Computed values

## polar orthorhombic HfO$_{2}$ [Pca2$_{1}$], Ti–Y complex (TiHf–YHf)
PBE0 results
remark: the host may rearrange around Ti_Hf–Y_Hf(+1)
ε(1+/0) − E$_{v}$: 0.98 eV

## Te2O3F2 [P-1], interstitial Te
r2SCAN+rVV10 with HSE06 band edges results
remark: further charges may be stable
ε(6+/4+) − E$_{v}$: 0.96 eV
E$_{c}$ − ε(6+/4+): 3.70 eV
ε(4+/2+) − E$_{v}$: 1.63 eV
E$_{c}$ − ε(4+/2+): 3.03 eV
ε(2+/0) − E$_{v}$: 2.33 eV
E$_{c}$ − ε(2+/0): 2.33 eV